Computed values

ZrGeSi4N8 [R3m] by GFN1-xTB (tight binding) -> lowest optical phonon at the zone centre (negative if imaginary) 157.2 cm⁻¹
alumotantite (AlO4Ta), biaxially strained by -0.8% in the (010) plane by PBEsol -> lowest optical phonon at the zone centre (negative if imaginary) 89.93 cm⁻¹
dhcp Cu by AM05 -> lowest optical phonon at the zone centre (negative if imaginary) 88.35 cm⁻¹
Au2MnO4Sc [P-3m1, no. 164] by MACE-MPA-0 (machine-learned potential) -> lowest optical phonon at the zone centre (negative if imaginary) -69.48 cm⁻¹
1T-HfS2 by r²SCAN+D3(BJ)-ATM -> lowest optical phonon at the zone centre (negative if imaginary) 156.9 cm⁻¹, mean electronic relative permittivity 7.390, long-wavelength refractive index (mean over directions) 2.719 [experiment: electronic permittivity = 5.3 (CdI2 type, in the basal plane, 298 K, infrared reflectance), refractive index = 2.49]
As2Ga5InP4 [Cm, no. 8] by GFN1-xTB (tight binding) -> lowest optical phonon at the zone centre (negative if imaginary) 42.67 cm⁻¹
ordered In0.5Ga0.5Se [R3m, no. 160], in the unit cell of InGaS2 by PBE+D3(BJ) -> lowest optical phonon at the zone centre (negative if imaginary) 45.80 cm⁻¹
ordered Sc0.5Al0.5N [P3m1, no. 156], in the unit cell of GaAlN2 by LDA -> lowest optical phonon at the zone centre (negative if imaginary) 178.7 cm⁻¹
Ge2Si2V3Zr [Pm, no. 6] by SevenNet-l3i5 (machine-learned potential) -> lowest optical phonon at the zone centre (negative if imaginary) 109.8 cm⁻¹
PtS2 [P-3m1, no. 164], under uniaxial strain of -1% in the [11-20] direction by PBE+D3(BJ) -> lowest optical phonon at the zone centre (negative if imaginary) 294.0 cm⁻¹
O7ScSi2Y [C2, no. 5], in the unit cell of ScInSi2O7 by PBE -> lowest optical phonon at the zone centre (negative if imaginary) 119.8 cm⁻¹
Al3AsBi2 [P3m1, no. 156], in the unit cell of Al3AsSb2 by r2SCAN -> lowest optical phonon at the zone centre (negative if imaginary) 31.56 cm⁻¹
Ga2AlNP2 [P3m1] by PBEsol -> lowest optical phonon at the zone centre (negative if imaginary) 81.20 cm⁻¹
CuScSSe [Pmm2] by PBEsol -> lowest optical phonon at the zone centre (negative if imaginary) 47.75 cm⁻¹, mean electronic relative permittivity 8.906, long-wavelength refractive index (mean over directions) 2.984
HfO8SiZr2 [Pmmm, no. 47] by SevenNet-l3i5 (machine-learned potential) -> lowest optical phonon at the zone centre (negative if imaginary) -157.7 cm⁻¹
HgLiP [F-43m, no. 216], biaxially strained by +2% in the (111) plane by PET-MAD-S 1.6+D3(BJ) (machine-learned potential) -> lowest optical phonon at the zone centre (negative if imaginary) 134.1 cm⁻¹